Compound; Space group; Method; Remark; Magnetic moment [μB per atom]
monoclinic Ti3Sn4Ge2F24; C2; rev-vdW-DF2; -; 0.0
monoclinic AgC5N6H3; P21/c; r2SCAN+D4; -; 0.0
orthorhombic BaAuGe; Imm2; DFT-PBEsol; -; 0.0
orthorhombic CsNbO2F2; Amm2; r2SCAN+rVV10; -; 0.0
trigonal Tl4V2O7; P-3m1; DFT-r2SCAN; -; 0.0
trigonal Y4SnCN2; P3m1; DFT-PBE; -; 0.0
AlSbO3; R3m; r2SCAN+rVV10; -; 0.0
trigonal Rb2ZrF6; P-3m1; DFT-r2SCAN; -; 0.0
LiEr3SiS7; P63; r2SCAN+rVV10; 4f moments left out; 0.0
monoclinic BaB2C5; Pm; DFT-r2SCAN; -; 0.0
monoclinic ordered Ba0.5Ca0.5B4O7; Pm; DFT-PBEsol; -; 0.0
rhombohedral Ca2CoMnO6; R-3; r2SCANh; -; 0.0